intermetallic Ca2Au4Zn3 (Cmce) / DFT-r2SCAN / spectral extent of optical hyperbolicity: 0.00 eV / mean ε2 over 800–2500 nm (interband only, no Drude term): 56
YIrB (yttrium iridium boride) (P-6m2) / DFT-r2SCAN / C11: 239 GPa / C12: 175 GPa / C13: 111 GPa / C33: 173 GPa / C44: 36.2 GPa
Na2CrSbTe4 (P2/m) / r²SCAN+rVV10 / modulus of the Cr atomic spin moment with SO coupling: 3.26 Bohr magnetons / total spin moment (SOC included): 3.02 μB per formula unit
intermetallic LaAuGa2Al (Imm2) / DFT-r2SCAN / interband ε_2 at 0.5 eV: 16 / interband ε_2 at 0.75 eV: 49 / interband ε_2 at 1 eV: 45 / interband ε_2 at 1.25 eV: 31 / interband ε_2 at 1.5 eV: 28 / interband ε_2 at 2 eV: 27
Cs3AsO3 (P213) / r²SCAN+rVV10 / V_zz(As): -20.8 ×10²¹ V/m² / As-site field-gradient asymmetry parameter: 0.00 / absolute value of eQV_zz/h at the arsenic nucleus: 157 MHz / highest-frequency As NQR line: 78.3 MHz / V_zz(O): 9.36 ×10²¹ V/m² / O-site field-gradient asymmetry parameter: 0.10
intermetallic V2WCr (P4/mmm) / DFT-r2SCAN / formation energy per atom: 0.00 eV per atom
C32H30Mn2N2O10 (P-1) / r²SCAN+rVV10 / electron density-of-states effective mass: 16 m_e / effective density of states in the conduction band at 300 K: 1.7e+21 per cm³ / gap to the next-higher conduction band in the same spin channel: 1.49 eV / valence-band density-of-states effective mass: 17 m_e / effective density of states in the valence band at 300 K: 1.8e+21 per cm³ / VB1–VB2 splitting in the spin channel of the VBM: 0.49 eV
LaCeMo2O8 (lanthanum cerium molybdenum oxide) (I-4) / r²SCAN+U / V_zz(La): -1.02 ×10²¹ V/m² / La-site field-gradient asymmetry parameter: 0.00 / absolute value of eQV_zz/h at the lanthanum nucleus: 5.10 MHz / highest-frequency La NQR line: 1.09 MHz
Ga3Sn(BO3)4 (R32) / DFT-r2SCAN / C11: 381 GPa / C12: 185 GPa / C13: 104 GPa / C33: 239 GPa / C44: 57.8 GPa / C14: 12.7 GPa
HoCuSi (holmium copper silicide) (P63/mmc) / DFT-r2SCAN / volume-normalized absorption cross section of a small nanosphere in water (400–700 nm): 23 μm²/μm³ / volume-normalized absorption cross section of a small nanosphere in water (700–1350 nm): 4.3 μm²/μm³
intermetallic La4AuIn12 (Im-3m) / DFT-r2SCAN / plasma frequency: 3.53 eV / root-mean-square Fermi velocity: 5.34 ×10⁵ m/s / bulk resistivity × electron mean free path: 23.4 ×10⁻¹⁶ Ω m²
Ga2TeS2 (I41md) / r²SCAN+rVV10 / avg. Bader vol. (Ga): 13.8 Å3 / avg. Bader vol. (Te): 43.9 Å3 / avg. Bader vol. (S): 27.6 Å3
intermetallic NbFeCoGa (F-43m) / DFT-r2SCAN / logarithmic derivative of the magnetic moment with respect to volume: 2.15 / B: 176 GPa
intermetallic Y3Tl5 (Cmcm) / DFT-r2SCAN / bare intraband plasma frequency ħω_p: 3.26 eV / smallest principal value of unscreened ħω_p: 3.13 eV / lowest plasmon frequency: 11.28 eV / −Re(ε)/Im(ε) at a wavelength of 633 nm: 0.25 / α_s (opaque sample): 37 % / light transmittance τ_v of a 10 nm layer: 22 %
intermetallic Ca3Pd6Sn5 (Pmmn), recoil-free γ-ray resonance absorption by tin-119 / DFT-r2SCAN / ⟨δ⟩ relative to CaSnO3 or SnO2: 1.84 mm/s
Y2AuGa8 (P4/mmm) / DFT-r2SCAN / C11: 133 GPa / C12: 35.4 GPa / C13: 57.6 GPa / C33: 127 GPa / C44: 27.3 GPa / C66: 30.4 GPa
Ba3La3YTe8 (R-3m) / r²SCAN+rVV10 / avg. Bader vol. (Ba): 29.5 Å3 / avg. Bader vol. (La): 24.5 Å3 / avg. Bader vol. (Y): 17.2 Å3 / avg. Bader vol. (Te): 50.5 Å3
Ag6W3O8(TeO3)4 (C2/c) / DFT-HSE06 / calculated E_g (direct): 3.92 eV / calculated band gap with SOC: 3.79 eV / calculated minimum direct band gap with spin-orbit coupling: 3.83 eV
Hf6NiSi2 (hafnium nickel silicide) (P-62m) / DFT-r2SCAN / mean Bader charge on hafnium atoms: 1.00 e / mean Bader charge on nickel atoms: -2.09 e / mean Bader charge on silicon atoms: -1.95 e
Ca2Ni6P5 (calcium nickel phosphide) (I4/mmm) / DFT-r2SCAN / calcium 3d density of states at the Fermi energy per eV per calcium atom: 0.26 / nickel 3d density of states at the Fermi energy per eV per nickel atom: 0.69 / phosphorus 3p density of states at the Fermi energy per eV per phosphorus atom: 0.33
Ce2Pa2O7 (cerium protactinium oxide) (Fd-3m) / DFT-HSE06 / calculated E_g (direct): 0.91 eV
intermetallic CrRu6Ga5 (Cmmm) / DFT-r2SCAN / plasma frequency: 4.64 eV / root-mean-square Fermi velocity: 3.78 ×10⁵ m/s / bulk resistivity × electron mean free path: 10.3 ×10⁻¹⁶ Ω m² / ħω_p,min: 4.22 eV / maximum plasma frequency: 4.91 eV / figure of merit ρλ along the optimal transport axis: 9.42 ×10⁻¹⁶ Ω m²
La3AuTe2 (lanthanum gold telluride) (C2/m) / r²SCAN+rVV10 / formation energy per atom: -1.48 eV per atom
Cs2LiAcCl6 (cesium lithium actinium chloride) (Fm-3m) / r²SCAN+rVV10 / distance between the nearest lithium and chlorine atoms: 2.54 Å / distance between the nearest actinium and chlorine atoms: 2.84 Å / distance between the nearest cesium and chlorine atoms: 3.81 Å
La5Ga2As (lanthanum gallium arsenide) (I4/mcm) / DFT-r2SCAN / magnetic moment: 0.06 μB per atom
MgZn13 (Fm-3c) / DFT-r2SCAN / zinc 3d density of states at the Fermi energy per eV per zinc atom: 0.003
Sc3AgC (scandium silver carbide) (Imma) / DFT-r2SCAN / mass density: 4.64 g/cm³
La2Ta2O5Se2 (I4/mmm) / DFT-r2SCAN / CIELAB lightness L*: 39 / redness (a*): 0.00 / b* coordinate in CIELAB colour space: -8 / chroma (C*_ab): 8
Au2CuAl (I-4m2) / DFT-r2SCAN / CIELAB lightness L*: 84 / redness (a*): 2 / b* coordinate in CIELAB colour space: 6 / chroma (C*_ab): 7
Ta2Se2S (P21/m) / DFT-r2SCAN / R at λ = 450 nm: 35 % / R at λ = 550 nm: 36 % / R at λ = 633 nm: 34 % / R at λ = 650 nm: 33 %
Tl3Tb2YTe6 (C2/m) / r²SCAN+rVV10 / electron density-of-states effective mass: 2.9 m_e / effective density of states in the conduction band at 300 K: 1.2e+20 per cm³ / energy of the next conduction band above the lowest one: 0.22 eV / valence-band hole effective mass: 0.22 m_e / valence-band density-of-states effective mass: 0.22 m_e / effective density of states in the valence band at 300 K: 2.5e+18 per cm³
FePtTe4 (P2/m) / r²SCAN+rVV10 / Te 5p orbital occupancy per atom: 4.2 / DOS-weighted average of E − E_F over occupied Te 5p states: -3.45 eV